Simulation summary

With r²SCAN, we obtain for MgInGaO₄ in Imma an electrons per atom (filled shells, Ga 4p) of 0.8, a band centre from the valence band top (filled shells, Ga 4p) of -3.18 eV, an electrons per atom (filled shells, O 2p) of 5.1 and a band centre from the valence band top (filled shells, O 2p) of -2.05 eV.

With r2SCAN+rVV10, we obtain for CsNdGeI₆ in P312 a formation energy of -1.19 eV/atom.

Calculations on Y₃Mg₄ in I4/mmm with r²SCAN yield a plasma frequency of 3.91 eV, a rms Fermi velocity of 4.57 ×10⁵ m/s, a resistivity times mean free path of 15.6 ×10⁻¹⁶ Ω m², a lowest plasma frequency of 2.95 eV, a highest plasma frequency of 4.31 eV and a resistivity times mean free path along best axis of 13.2 ×10⁻¹⁶ Ω m².

Calculations on C₁₈H₁₂CuIN₆S₂ in P1̄ with r2SCAN+rVV10 yield an electron mass (at 6° from [110]) of 6.3 m_e.

With r²SCAN, we obtain for LiAl₂PN₄ in I4̄2m a formation energy of -1.29 eV/atom.

With r²SCAN, we obtain for Ni₂₀Sn₃B₆ in Fm3̄m a bulk modulus of 230 GPa.

Calculations on MgFePd2 in P4/mmm with r²SCAN yield a resistivity times mean free path along worst axis of 15.0 ×10⁻¹⁶ Ω m².

Calculations on Zr₃Ir₂CuAl₃ in P6̄2m with r²SCAN yield a unscreened plasma energy of free electrons of 3.56 eV, a least unscreened plasma energy over polarisations of 1.51 eV, a lowest plasmon of 16.64 eV, a sunlight absorbed by an opaque piece of 41 %, a daylight through a 10 nm film of 18 % and a width of hyperbolic range of 0.35 eV.

Calculations on RbNaCoI4 in P21/m with r2SCAN+U+rVV10 yield a calculated least direct gap of 2.53 eV and a calculated band gap with spin-orbit coupling of 2.31 eV.

Calculations on Au₇Al₅ in C2/m with r²SCAN yield a states at the Fermi level per eV per atom of its element (Au 5d) of 0.067 and a states at the Fermi level per eV per atom of its element (Al 3p) of 0.29.

With r2SCAN+U, we obtain for KLi₆UO₆ in R3̄m a site moments (U) of 0.91 μB.

Calculations on C₄H₁₂CuN₈ in P1̄ with r2SCAN+rVV10 yield a mean Bader charge (Cu) of 1.09 e, a mean Bader charge (C) of 0.25 e, a mean Bader charge (N) of -0.46 e and a mean Bader charge (H) of 0.13 e.

With r2SCAN+rVV10 shifted to the HSE06 gap, we obtain for K₄Pu₃SbS₈ in R3̄m a refractive index at 589 nm (across c) of 2.56 and a refractive index at 589 nm (along c) of 2.20.

With r²SCAN, we obtain for BaTiIrO₆ in P312 a field gradient Vzz (Ba) of -12.0 ×10²¹ V/m², a field gradient's asymmetry (Ba) of 0.03, a quadrupole coupling size (Ba) of 68.4 MHz, a highest NQR line (Ba) of 34.2 MHz, a field gradient Vzz (Ti) of 0.78 ×10²¹ V/m² and a field gradient's asymmetry (Ti) of 0.04.

With r2SCAN+rVV10, we obtain for C₉H₁₃Cl₃N₂O in P1̄ an electron density of states mass of 10 m_e, an effective density of conduction states at 300 K of 8.5e+20 per cm³, a distance to the next conduction band of 0.01 eV, a hole density of states mass of 19 m_e, an effective density of valence states at 300 K of 2e+21 per cm³ and a distance to the next valence band of 0.00 eV.

Calculations on Sr₂PtTiO₆ in P2₁/c with r²SCAN yield a mean Bader basin volume (Sr) of 15.4 Å³, a mean Bader basin volume (Pt) of 11.8 Å³, a mean Bader basin volume (Ti) of 6.8 Å³ and a mean Bader basin volume (O) of 11.9 Å³.